DFT results

| Compound | Symmetry | System | Theory | Remark | Result |
|---|---|---|---|---|---|
| Ta3Cr5 | P4/mmm | - | LAK | - | density of states N(E) averaged over approximately E_F ± 0.2 eV 0.598 states/eV per atom |
| TaS2 | R-3m | - | rev-vdW-DF2 | - | density of states N(E) averaged over approximately E_F ± 0.2 eV 0.503 states/eV per atom |
| Sc4Ge2N | I4/mmm | - | DFT-PBEsol | - | density of states N(E) averaged over approximately E_F ± 0.2 eV 0.833 states/eV per atom |
| Cs2RbAgF6 | Fm-3m | - | LDA (VWN) | doubtful: the average over energy may be far from the value at the Fermi level itself, and can even change the other way | density of states N(E) averaged over approximately E_F ± 0.2 eV 0.964 states/eV per atom |
| CdY2GaO | P4/mmm | - | r²SCAN-L | - | density of states N(E) averaged over approximately E_F ± 0.2 eV 0.459 states/eV per atom |
| W2CoPd4Cu | P4/mmm | - | TM | - | density of states N(E) averaged over approximately E_F ± 0.2 eV 1.163 states/eV per atom; spin polarization near the Fermi level 33.98 %; largest single-site spin moment (m_max) 1.408 Bohr magnetons |
| Cu7Sn3 | C2/m | lattice parameters set to Ni7Sn3 values | DFT-HSE06 | - | density of states N(E) averaged over approximately E_F ± 0.2 eV 0.213 states/eV per atom |
| InAl3N2P2 | P3m1 | - | DFT-PBEsol | - | density of states N(E) averaged over approximately E_F ± 0.2 eV 0.086 states/eV per atom |